First-principles data

- Li$_{31}$Mg$_7$Mn$_6$N$_{26}$ in #1: r2SCANh calculated band gap 0.6 eV
- manganese(II) oxide in #136: r2SCAN+U calculated band gap 1.0 eV [observed: MnO (Fm-3m): band gap = 3.7 eV]